crystal; system; theory; remark; result
*CHNH2 → *NH2 + *CH on the Si-terminated (111) facet of C54-TiSi2; -; harmonic transition-state theory on optB88-vdW//rev-vdW-DF2; the same calculation in rev-vdW-DF2 missed its lab check on barriers; "decadic logarithm of the forward rate coefficient in s⁻¹ at 200 °C 2.9; decadic logarithm of the forward rate coefficient in s⁻¹ at 300 °C 4.7; decadic logarithm of the forward rate coefficient in s⁻¹ at 400 °C 5.9; 300 °C reverse rate constant per site at unit coverages, log10(k/s⁻¹) -3.7"
reaction Ru(CH3)Cp(CO)* → RuCp(CO)* + CH3* on Ru(0001); -; harmonic transition-state theory on optB88-vdW//rev-vdW-DF2; the same calculation in rev-vdW-DF2 missed its lab check on barriers; "decadic logarithm of the forward rate coefficient in s⁻¹ at 200 °C 12.8; decadic logarithm of the forward rate coefficient in s⁻¹ at 300 °C 12.9; decadic logarithm of the forward rate coefficient in s⁻¹ at 400 °C 12.9; 300 °C reverse rate constant per site at unit coverages, log10(k/s⁻¹) 5.5"
*HCHO → *HCO + *H on Ir(111) predosed with fluorine to 13.6 atoms nm⁻²; supercell area of 1.03 nm²; harmonic transition-state theory on rev-vdW-DF2; this method missed its lab check on clean surfaces' barriers; "decadic logarithm of the forward rate coefficient in s⁻¹ at 200 °C 6.6; decadic logarithm of the forward rate coefficient in s⁻¹ at 300 °C 7.6; decadic logarithm of the forward rate coefficient in s⁻¹ at 400 °C 8.3; 300 °C reverse rate constant per site at unit coverages, log10(k/s⁻¹) 4.5"
the reaction CC(O)CHCO* → OCCHCO* + C* on Co(0001); -; harmonic transition-state theory on r²SCAN+rVV10//rev-vdW-DF2; the same calculation in rev-vdW-DF2 missed its lab check on barriers; "decadic logarithm of the forward rate coefficient in s⁻¹ at 200 °C 4.8; decadic logarithm of the forward rate coefficient in s⁻¹ at 300 °C 6.2; decadic logarithm of the forward rate coefficient in s⁻¹ at 400 °C 7.2; 300 °C reverse rate constant per site at unit coverages, log10(k/s⁻¹) 7.6"
cyclo[CH(SiI2)CHCHCHCH](ads) → cyclo[CH(SiI)CHCHCHCH](ads) + I(ads) on the mixed Ru/Si-terminated (110) surface of CsCl-structured RuSi; -; harmonic transition-state theory on r²SCAN+rVV10//rev-vdW-DF2; the same calculation in rev-vdW-DF2 missed its lab check on barriers; "decadic logarithm of the forward rate coefficient in s⁻¹ at 200 °C 10.1; decadic logarithm of the forward rate coefficient in s⁻¹ at 300 °C 10.5; decadic logarithm of the forward rate coefficient in s⁻¹ at 400 °C 10.8; 300 °C reverse rate constant per site at unit coverages, log10(k/s⁻¹) 7.0"
Si3H8(ads) → SiH3SiH2SiH2(ads) + H(ads) on tetragonal MoSi2(112) (Si termination, Si precoverage 16.9 nm⁻²); supercell area of 1.24 nm²; harmonic transition-state theory on optB88-vdW//rev-vdW-DF2; "the same calculation in rev-vdW-DF2 missed its lab check on clean surfaces' barriers; the surface itself rearranges; the layer rearranges into a lower form than its reference; the layer has a lower arrangement that the search missed; counts from the reactant's rearranged layer"; "decadic logarithm of the forward rate coefficient in s⁻¹ at 200 °C 6.3; decadic logarithm of the forward rate coefficient in s⁻¹ at 300 °C 7.2; decadic logarithm of the forward rate coefficient in s⁻¹ at 400 °C 7.9; 300 °C reverse rate constant per site at unit coverages, log10(k/s⁻¹) -3.3"
the reaction CHCNH* → CNH* + CH* on Rh(111); -; harmonic transition-state theory on optB88-vdW//rev-vdW-DF2; the same calculation in rev-vdW-DF2 missed its lab check on barriers; "decadic logarithm of the forward rate coefficient in s⁻¹ at 200 °C 5.1; decadic logarithm of the forward rate coefficient in s⁻¹ at 300 °C 6.6; decadic logarithm of the forward rate coefficient in s⁻¹ at 400 °C 7.6; 300 °C reverse rate constant per site at unit coverages, log10(k/s⁻¹) 0.4"
*MoO2Br2 → *MoO2Br + *Br on Mo(110) predosed with hydrogen to 5.3 atoms nm⁻²; supercell area of 1.12 nm²; harmonic transition-state theory on rev-vdW-DF2; "this method missed its lab check on clean surfaces' barriers; it may split as it lands; may be too fast, as any rise to the separated fragments isn't counted"; "decadic logarithm of the forward rate coefficient in s⁻¹ at 200 °C 7.8; decadic logarithm of the forward rate coefficient in s⁻¹ at 300 °C 8.6; decadic logarithm of the forward rate coefficient in s⁻¹ at 400 °C 9.2"
CC(O)O* → CCO* + O* on Cu(111); -; harmonic transition-state theory on RPBE//rev-vdW-DF2; -; "decadic logarithm of the forward rate coefficient in s⁻¹ at 200 °C 7.6; decadic logarithm of the forward rate coefficient in s⁻¹ at 300 °C 8.5; decadic logarithm of the forward rate coefficient in s⁻¹ at 400 °C 9.2; 300 °C reverse rate constant per site at unit coverages, log10(k/s⁻¹) 1.5"
the reaction CH* → C* + H* on Hf/N-terminated HfN(100); -; harmonic transition-state theory on RPBE//rev-vdW-DF2; the program warned about an electronic state; "decadic logarithm of the forward rate coefficient in s⁻¹ at 200 °C 1.8; decadic logarithm of the forward rate coefficient in s⁻¹ at 300 °C 3.9; decadic logarithm of the forward rate coefficient in s⁻¹ at 400 °C 5.4; 300 °C reverse rate constant per site at unit coverages, log10(k/s⁻¹) 3.0"
the reaction Al(N(CH3)2)2Br* → Al(N(CH3)2)Br* + N(CH3)2* on Al/Sc-terminated Al3Sc(111); -; harmonic transition-state theory on rev-vdW-DF2; this method missed its lab check on barriers; "decadic logarithm of the forward rate coefficient in s⁻¹ at 200 °C 6.9; decadic logarithm of the forward rate coefficient in s⁻¹ at 300 °C 8.0; decadic logarithm of the forward rate coefficient in s⁻¹ at 400 °C 8.8; 300 °C reverse rate constant per site at unit coverages, log10(k/s⁻¹) 7.7; common logarithm of the reaction probability per molecule striking the surface from the gas at 300 °C 0.0"
breakdown of SiH3OH already adsorbed on tungsten (110) into SiH3* and OH*; -; harmonic transition-state theory on RPBE//rev-vdW-DF2; it probably has a faster way to split; "decadic logarithm of the forward rate coefficient in s⁻¹ at 200 °C 5.5; decadic logarithm of the forward rate coefficient in s⁻¹ at 300 °C 6.7; decadic logarithm of the forward rate coefficient in s⁻¹ at 400 °C 7.6; 300 °C reverse rate constant per site at unit coverages, log10(k/s⁻¹) 7.9; common logarithm of the reaction probability per molecule striking the surface from the gas at 300 °C 0.0"
SiCl4* decomposition to SiCl3* + Cl* over Ni/Si-terminated NiSi(111) with 2.6 atoms/nm² of predeposited silicon; supercell area of 1.16 nm²; harmonic transition-state theory on rev-vdW-DF2; "this method missed its lab check on clean surfaces' barriers; may be too fast, as any rise to the separated fragments isn't counted"; "decadic logarithm of the forward rate coefficient in s⁻¹ at 200 °C 5.7; decadic logarithm of the forward rate coefficient in s⁻¹ at 300 °C 6.8; decadic logarithm of the forward rate coefficient in s⁻¹ at 400 °C 7.6; common logarithm of the reaction probability per molecule striking the surface from the gas at 300 °C -5.6"
CH2NH* → CH2N* + H* on Co/Si-terminated CoSi(100); -; harmonic transition-state theory on rev-vdW-DF2; this method missed its lab check on barriers; "decadic logarithm of the forward rate coefficient in s⁻¹ at 200 °C 0.5; decadic logarithm of the forward rate coefficient in s⁻¹ at 300 °C 2.8; decadic logarithm of the forward rate coefficient in s⁻¹ at 400 °C 4.4; 300 °C reverse rate constant per site at unit coverages, log10(k/s⁻¹) 6.3; common logarithm of the reaction probability per molecule striking the surface from the gas at 300 °C 0.0"
reaction AlH(acac)* → Al(acac)* + H* on Al-terminated RuAl(100); acac: acetylacetonate; harmonic transition-state theory on optB88-vdW//rev-vdW-DF2; the same calculation in rev-vdW-DF2 missed its lab check on barriers; "decadic logarithm of the forward rate coefficient in s⁻¹ at 200 °C 1.9; decadic logarithm of the forward rate coefficient in s⁻¹ at 300 °C 4.0; decadic logarithm of the forward rate coefficient in s⁻¹ at 400 °C 5.5; 300 °C reverse rate constant per site at unit coverages, log10(k/s⁻¹) 8.3"
loss of CH3C(CH2)CH3 from Ti(CH3C(CH2)CH3)I3* to form TiI3* + CH3C(CH2)CH3* on γ-TiAl(110) (Al-terminated); -; harmonic transition-state theory on rev-vdW-DF2; "this method missed its lab check on barriers; only an estimate, as no saddle converged"; "decadic logarithm of the forward rate coefficient in s⁻¹ at 200 °C 11.3; decadic logarithm of the forward rate coefficient in s⁻¹ at 300 °C 11.8; decadic logarithm of the forward rate coefficient in s⁻¹ at 400 °C 12.2; 300 °C reverse rate constant per site at unit coverages, log10(k/s⁻¹) 7.2"
PH2_ad → PH_ad + H_ad on IrSi (011) (Si-terminated, axes b < a < c); -; harmonic transition-state theory on RPBE//rev-vdW-DF2; -; "decadic logarithm of the forward rate coefficient in s⁻¹ at 200 °C 7.2; decadic logarithm of the forward rate coefficient in s⁻¹ at 300 °C 8.3; decadic logarithm of the forward rate coefficient in s⁻¹ at 400 °C 9.0; 300 °C reverse rate constant per site at unit coverages, log10(k/s⁻¹) 7.1"
breakdown of CCHCHCHCO already adsorbed on nickel (111) into CHCHCHC* and CO*; -; harmonic transition-state theory on RPBE//rev-vdW-DF2; -; "decadic logarithm of the forward rate coefficient in s⁻¹ at 200 °C 9.2; decadic logarithm of the forward rate coefficient in s⁻¹ at 300 °C 10.0; decadic logarithm of the forward rate coefficient in s⁻¹ at 400 °C 10.5; 300 °C reverse rate constant per site at unit coverages, log10(k/s⁻¹) 2.2"
F atom transfer from adsorbed AlClF2 to the Al-terminated Al3Ta(110) surface, leaving AlClF*; -; harmonic transition-state theory on rev-vdW-DF2; this method missed its lab check on barriers; "decadic logarithm of the forward rate coefficient in s⁻¹ at 200 °C 5.1; decadic logarithm of the forward rate coefficient in s⁻¹ at 300 °C 6.6; decadic logarithm of the forward rate coefficient in s⁻¹ at 400 °C 7.6; 300 °C reverse rate constant per site at unit coverages, log10(k/s⁻¹) 13.0; common logarithm of the reaction probability per molecule striking the surface from the gas at 300 °C 0.0"
Ti(HI)(NH)I* → Ti(NH)I* + HI* on N/Ti-terminated TiN(100); -; harmonic transition-state theory on RPBE//rev-vdW-DF2; -; "decadic logarithm of the forward rate coefficient in s⁻¹ at 200 °C 10.0; decadic logarithm of the forward rate coefficient in s⁻¹ at 300 °C 10.6; decadic logarithm of the forward rate coefficient in s⁻¹ at 400 °C 11.0; 300 °C reverse rate constant per site at unit coverages, log10(k/s⁻¹) 12.5"
the reaction PtF6* + SiI3* → PtF5* + SiFI3* on Si-terminated PtSi(011) (axes b < a < c); -; harmonic transition-state theory on r²SCAN+rVV10//rev-vdW-DF2; "the same calculation in rev-vdW-DF2 missed its lab check on barriers; a pose with a barely broken bond is lower; no saddle, as the path falls straight to the products; further bonds break past the saddle"; "log10 of the forward rate coefficient in s⁻¹ per surface site at 200 °C, for unit coverages of the reactants 13.0; log10 of the forward rate coefficient in s⁻¹ per surface site at 300 °C, for unit coverages of the reactants 13.1; log10 of the forward rate coefficient in s⁻¹ per surface site at 400 °C, for unit coverages of the reactants 13.1; 300 °C reverse rate constant per site at unit coverages, log10(k/s⁻¹) 4.6"
PH3* → PH2* + H* on Al/Rh-terminated RhAl(110); -; harmonic transition-state theory on rev-vdW-DF2; "this method missed its lab check on barriers; the saddle is mainly another motion than the bond's breaking"; "decadic logarithm of the forward rate coefficient in s⁻¹ at 200 °C 10.6; decadic logarithm of the forward rate coefficient in s⁻¹ at 300 °C 10.8; decadic logarithm of the forward rate coefficient in s⁻¹ at 400 °C 11.0; 300 °C reverse rate constant per site at unit coverages, log10(k/s⁻¹) 5.7; common logarithm of the reaction probability per molecule striking the surface from the gas at 300 °C 0.0"